First-principles data

[r2SCAN with the gap of HSE06, with independent particles] GaGeO3 [No. 162]: thin-film extinction coefficient (k) at λ = 193 nm = 0.44, film refractive index at 193 nm = 2.16
[r2SCAN+rVV10 with the gap of HSE06, with independent particles] Br2Se2U [No. 2]: thin-film extinction coefficient (k) at λ = 193 nm = 0.85, film refractive index at 193 nm = 2.54
[r2SCAN+rVV10, with independent particles] In2MgPm [No. 123]: thin-film extinction coefficient (k) at λ = 193 nm = 2.28, film refractive index at 193 nm = 0.79, thickness needed to block 193 nm light to OD 3 = 50 nm
[r2SCAN+rVV10, with independent particles] Sc3In2Te6 [C2/m]: thin-film extinction coefficient (k) at λ = 193 nm = 1.73, film refractive index at 193 nm = 1.13
[r2SCAN, with independent particles] Al2Ge2K [No. 139]: thin-film extinction coefficient (k) at λ = 193 nm = 2.33, film refractive index at 193 nm = 0.47, thickness needed to block 193 nm light to OD 3 = 50 nm
[r2SCAN with the gap of HSE06, with independent particles] GeSiTe3 [No. 2]: thin-film extinction coefficient (k) at λ = 193 nm = 2.07, film refractive index at 193 nm = 1.89
[r2SCAN with the gap of HSE06, with independent particles] AgReF6 [P42/mcm]: thin-film extinction coefficient (k) at λ = 193 nm = 0.37, film refractive index at 193 nm = 2.17
[r2SCAN, with independent particles] MgTb [No. 227]: thin-film extinction coefficient (k) at λ = 193 nm = 1.72, film refractive index at 193 nm = 0.61